DFT results

Cd₃Be₂S₅ (R3m, #160) / mBJ / conduction-band effective mass 0.31 m_0
BaSrZr2O6 (Fm-3m) / optB86b-vdW+U / conduction-band effective mass 0.49 m_0
chromium niobate (Cmcm, #63) / DFT (PBE) (remark: not the ground state) / conduction-band effective mass 0.83 m_0
α-silicon nitride, +1% biaxial strain parallel to (112̄0) / DFT (r2SCAN) / conduction-band effective mass 0.66 m_0; vs experimental value: Si3N4 (amorphous): electron mass 0.5 m_e (film, approximate value)
Pb2GaNbO6 (P4/mmm) / DFT (PBEsol) (remark: doubtful) / conduction-band effective mass 0.41 m_0
Mg₃Zn₂CdS₃Se₃ (P31m, #157), uniaxial [0001] strain of +2.4%, laterally clamped / DFT (PBEsol) / conduction-band effective mass 0.15 m_0
K2PdC2 (P-3m1), -2.25% biaxial strain in the (10-10) plane / DFT (r2SCAN) (remark: doubtful) / conduction-band effective mass 0.36 m_0
ordered Si₂.₅Ge₀.₅N₄ (Pm, #6), -2.4% (100) biaxial strain, out-of-plane dimension fixed / GFN1-xTB (tight binding) (remark: doubtful) / conduction-band effective mass 0.84 m_0